First-principles data

* tetragonal SnIrSr5N2 (space group P4/mmm, #123): r2SCAN (remark: not the ground state) lattice constant a 5.303 Å, lattice constant c 8.949 Å
* rhombohedral Ti2Te3 (space group R-3, #148), P incorporated on the Te sublattice (PTe), 1 in 18: HSE06 substitution energy -0.07 eV
* orthorhombic Co3TaTi2 (space group Imma, #74): HSE06 (remark: doubtful: it includes the strain energy of another functional's geometry) formation energy -0.06 eV per atom
* orthorhombic Ga2In3As3Sb2 (space group Imm2, #44): r2SCAN volume 28.6 Å³ per atom
* RbZnP (space group P63/mmc), (11-20) surface, 8.1 Å film: PET-OMat-S (machine-learned potential) surface energy 0.35 J/m²
* orthorhombic NiFe2 (space group Pnma, #62): BLYP (remark: doubtful: it includes the strain energy of another functional's geometry) formation energy 0.00 eV per atom
* monoclinic GaSc5N6 (space group C2/m, #12), Pb incorporated on the Sc sublattice (PbSc) (site 2 of 3), 1 in 15: r2SCAN substitution energy 7.74 eV
* orthorhombic Au2PdMg8 (space group Immm, #71), In incorporated on the Mg sublattice (InMg) (next to 2 Au, 8 Mg and 2 Pd), 1 in 32: PET-MAD-S 1.6 (machine-learned potential) substitution energy 0.01 eV
* hexagonal AgAu3(11-20) surface (space group P-6m2, #187), 7.1 Å film: PBEsol (remark: doubtful) density of states within about 0.2 eV of the Fermi level 0.401 states/eV per atom
* trigonal PtRbCsC2 (space group P3m1, #156): HSE06 formation energy -0.13 eV per atom
* trigonal PtSn4S10 (space group P-3m1, #164), Sb incorporated on the S sublattice (SbS) (site 3 of 5), 1 in 30: MACE-MPA-0+D3(BJ) (machine-learned potential) substitution energy 1.76 eV
* hexagonal Bi2TiZr6 (space group P-62m, #189), Hf incorporated on the Zr sublattice (HfZr) (14-fold site), 5.56% Hf: TM density of states within about 0.4 eV of the Fermi level 0.803 states/eV per atom